According to HSE06 ΔSCF on r2SCAN+rVV10 geometries, an N atom (in C8H26N4Zr; bonded to H, 2 C and Zr; donating an H bond to O; one of 2 alike) of reacted Zr(NMe2)4 (turned into C8H26N4Zr (with H2 from the slab, on O)) on hydroxylated m-HfO₂(1̄11) surface with terminal OH, bridging OH and H₂O coverages of 2.3, 2.3 and 2.3 nm⁻² (areal coverage of 0.76 per square nanometer) (remark: its lab check passed, but had no case like this; other products may be lower) has a core-level N 1s binding energy (from the vacuum level of the adsorbate-free surface, calibrated to one measured line) of 404.81 eV.
At the LAK on r2SCAN geometries level, an O atom (bonded to 1 In and 3 Zn; 3.05 Å from the defect) at an O vacancy (charge +2; the missing O was bonded to 1 In and 3 Zn; nearest metals Zn at 2.3 Å, Zn at 2.3 Å, Zn at 2.5 Å, In at 2.5 Å and Zn at 3.1 Å) in amorphous In-Zn oxide (In:Zn = 1:3) (remark: such values missed their lab check; a learned potential made the glass; includes a lasting rearrangement of the glass) shows a quadrupole coupling C_Q of ¹⁷O of -0.34 MHz.
According to r2SCAN molecular dynamics, the recoil ejection of H from the surface of amorphous SiO₂ with free surface OH in reconstructed form, with HF added at 5.5 per nm² (kick along the outward normal to the H atom and not to its ligands, which has 1 H-F bond to the surface or its ligands and lies 2.42 Å below the highest atom, 1.45 nm² cell at 0 K, one trajectory after a recoil of 6.378 eV, the departing fragment being the kicked atoms with any ligands that hung on them, less any that have broken away) (remark: a learned potential made the glass) has a greatest force pulling the departing fragment back of 1.50 eV/Å and a rise of the departing fragment at the greatest force of 0.08 Å.
According to harmonic transition-state theory on rev-vdW-DF2, the elementary step MoCl₅(ads) + SiCl₃(ads) → MoCl₄(ads) + SiCl₄(ads) on Si-terminated hexagonal MoSi₂(101̄1) (remark: this method missed its lab check on barriers; the surface itself rearranges; further bonds break past the saddle) has a log10 of the forward rate constant in s⁻¹ (200 °C, per site at unit coverages) of 3.1, a log10 of the forward rate constant in s⁻¹ (300 °C, per site at unit coverages) of 4.8, a log10 of the forward rate constant in s⁻¹ (400 °C, per site at unit coverages) of 6.0 and a log10 of the backward rate constant in s⁻¹ (300 °C, per site at unit coverages) of 5.3.
At the optB88-vdW//rev-vdW-DF2 level, the cleavage of adsorbed CH₃CH(CH₃)OH to adsorbed CH₃CH(CH₂)OH plus adsorbed H on Mo(110) precovered to 1.1 PhMe per nm² (surface cell area 1.75 nm²) (remark: the same calculation in rev-vdW-DF2 missed its lab check on clean surfaces' barriers) shows an activation barrier from the adsorbed reactant of 0.83 eV.
At the r2SCAN on HSE06 geometries level, In on Ga's site next to interstitial O in beta-Ga2O3 (C2/m) (charge -1, spin 1/2, on the Ga site with 6 O at a mean 2.00 Å, about C1 symmetry, nucleus: O with 2 Ga at 1.85 to 1.86 Å and 1 In at 2.11 Å, 2.16 Å from the atom with the most spin) (remark: this charge is never the stable one; in a test radical the isotropic part was over 25% off the all-electron value) shows an isotropic ¹⁷O hyperfine coupling a of -47.9 MHz and an axial ¹⁷O hyperfine coupling b (A∥ = a + 2b) of -36.7 MHz.
At the rev-vdW-DF2 level, the reaction Ru(dmbd)(CO)3* + O* → Ru(CH3C(CH2)C(CH2)CH2)(CO)3* + OH* on Ru(10-15) (dmbd: 2,3-dimethylbutadiene) (remark: this method missed its lab check) shows an activation barrier from the separately adsorbed reactants of 1.64 eV.
According to harmonic transition-state theory on RPBE//rev-vdW-DF2, the reaction SiHCl3* → SiCl3* + H* on Si-terminated TaSi2(10-12) precovered with 17.7 Ta per nm² (1.53 nm² cell) (remark: the layer has a lower arrangement that the search missed; the surface itself rearranges; the path may rise further; only an estimate, as no saddle converged; may be too fast, as any rise to the separated fragments isn't counted) has a log10 of the reaction probability per collision from the gas (300 °C) of -8.3.
At the r2SCAN with HSE06 band edges level, a W substitutional on In in cubic ordered In₀.₂₅Al₀.₇₅P (#215) (alloy with an ordered atomic arrangement) (remark: spin-orbit coupling matters here, and is left out; less sure for a partly filled d or f shell; the host's gap may be too narrow) shows a transition level above valence band (+1/0) of 1.63 eV, a transition level below conduction band (+1/0) of 0.77 eV, a transition level above valence band (0/-1) of 2.16 eV and a transition level below conduction band (0/-1) of 0.24 eV.
According to r2SCAN+rVV10, the etch step *OH + *OH → *O + H2O(g) (H2O forming from OH and a neighbouring OH; once the site has reacted with 2 HF) on pristine α-Al₂O₃(11̄02) (1.22 nm² surface cell) (remark: not checked against measurements; the initial surface may have a lower form; the product is barely a minimum) has a reaction energy (to the adsorbed products, before desorption) of 1.64 eV.
At the HISS level, In at a substitutional site in cubic diamond (carbon) (total magnetic moment 2 μB for q = +1 and 1 μB for q = 0) (remark: the carrier changes its orbital on the way; such barriers missed their lab check, and real ones can be far lower) shows a Marcus capture barrier (hole capture at charge 0) of 0.54 eV.
According to DFT (r2SCAN), cleavage through a sheet of interstitial C in the (100) plane of TiN (Fm-3m) (2.79 C per nm² or 1 per 4 primitive cells of the plane, neutral cell, cut between atomic planes 2.12 Å apart, with Ti and N outermost on both sides) (remark: not checked against measurements; on the face the guest exchanges with a host atom) has a change in the relaxed work of separation per C atom (its segregation energy from the crystal to the new surface, negative if it embrittles) of -3.81 eV, a relative change in the relaxed work of separation (from the pure crystal's) of -57.6 % and a relaxed work of separation (both faces together) of 1.255 J/m².